cesium iron sulfide Cs4FeS5 in No. 2; r²SCAN+rVV10; heat of formation: -1.1 eV/atom
potassium nickel manganese telluride K2NiMnTe3 in No. 8; DFT (r2SCAN); heat of formation: -0.7 eV/atom
K2NiF4-type Rb2MgF4 in I4/mmm; PBE0; heat of formation: -3.2 eV/atom
cesium zinc arsenide CsZnAs in No. 187; r²SCAN+rVV10; heat of formation: -0.6 eV/atom